Simulation summary

| Compound | Symmetry | System | Theory | Ionization energy [eV] |
|---|---|---|---|---|
| ordered Hf₀.₅Zr₀.₅SnS₄ | I4̄m2, #119 | (100) face, 4.2 Å film | LDA | 5.87 |